Ga1 O6 Sc3 (space group R3), (0001)-plane biaxial strain: -2% by r²SCAN+rVV10 → m_e* 1.74 m0
Pb4Zr2Sb2O13 (space group Imm2), at 3 GPa by DFT (PBEsol) → m_e* 0.35 m0
β-Ge3N4 (space group P63/m), +2% biaxial strain in the (0001) plane by DFT (PBE) → m_e* 0.20 m0
MgZn3O4 (space group P3m1) by PBE+D3(BJ) → m_e* 0.21 m0
Al1 In1 N2 (space group P3m1) by r2SCAN meta-GGA → m_e* 0.18 m0
Ge2 Si1 (space group Imm2) by DFT (PBE) (remark: doubtful) → m_e* 0.13 m0
hexagonal boron nitride by DFT-LDA → m_e* 0.50 m0
Mg1 O3 Zn2 (space group Cm), -1% uniaxial deformation along [010] by DFT (PBE) → m_e* 0.22 m0
O2 Sn1 Zn1 (space group P4mm) by PBE+D3(BJ) (remark: doubtful) → m_e* 0.32 m0
Ge1 In2 O7 Si1 (space group Cm) by DFT (PBEsol) → m_e* 0.29 m0
In1 O3 Sc1 (space group R3c) by DFT (PBE) → m_e* 0.39 m0
Ca1 O6 Sr1 Ti2 (space group P4mm) by DFT (PBEsol) (remark: doubtful) → m_e* 0.59 m0
Cd1 O6 Pb2 W1 (space group Imm2) by LAK (remark: doubtful) → m_e* 1.89 m0
Ga1 In3 P4 (space group Cm), (100)-plane biaxial strain: +1% by DFT (PBE) → m_e* 0.05 m0
Ba3WO6 (space group R-3), +1.6% biaxial strain in the (0001) plane, other dimensions held by r2SCAN meta-GGA → m_e* 1.03 m0
S2 Se1 Zn3 (space group I4̄m2), (001)-plane biaxial strain: -1.5%, cell clamped out of plane by r2SCAN meta-GGA → m_e* 0.18 m0
Hf3S4Se2 (space group P-3m1) by r2SCAN meta-GGA → m_e* 0.55 m0
chalcopyrite copper aluminum disulfide, with the lattice vectors of CuGaS₂ by DFT (PBEsol) → m_e* 0.20 m0 [observed: unstrained CuAlS2 (I-42d): electron mass 0.12 m_e (single crystal, exciton reflectivity analysis)]
Cl4 Mg1 Zn1 (space group P2/m) by PBE+D3(BJ) → m_e* 0.44 m0
Ag3 Cl4 Li1 (space group P4̄3m) by optB88-vdW → m_e* 0.38 m0
lithium formate monohydrate (LiCH₃O₃), (001)-plane biaxial strain: -1% by optB88-vdW → m_e* 2.87 m0
I2 Na1 O8 Rb1 (space group R3̄m) by DFT (PBEsol) → m_e* 0.59 m0
magnesium metasilicate ilmenite, (0001)-plane biaxial strain: -3% by DFT (PBEsol) → m_e* 0.40 m0
C5 Ge1 Si5 Sn1 (space group R3), (0001)-plane biaxial strain: +2% by DFT (PBEsol) → m_e* 0.34 m0
chromium sulfide bromide, two-dimensional crystal by DFT (PBEsol) (remark: doubtful) → m_e* 0.34 m0
GaAlBP3 (space group C2221) by WC → m_e* 0.34 m0
Cd1 Mg1 S4 Zn2 (space group P3m1) by PBEsol+U → m_e* 0.19 m0
14H-silicon carbide, +1.6% strain along [11̄00], no Poisson relaxation by GFN1-xTB (tight binding) → m_e* 0.62 m0 [observed: unstrained SiC (phase not stated): electron mass 0.6 m_e (mean value)]
Al2 O6 Y1 Yb1 (space group P3̄m1), sheared by +2.4% between the [11̄00] and [0001] axes by DFT (PBEsol) → m_e* 0.39 m0
Ba1 O6 Pb1 Ti2 (space group P4mm) by WC (remark: doubtful) → m_e* 0.74 m0
Mg3Zn2O5 (space group R-3m), -4.5% biaxial strain in the (0001) plane, other dimensions held by DFT (PBE) → m_e* 0.35 m0
Cd2 S1 Se1 (space group P3m1), (0001)-plane biaxial strain: -0.5% by optB88-vdW (remark: doubtful: the differences between the cells may be largely numerical noise or rounding) → m_e* 0.08 m0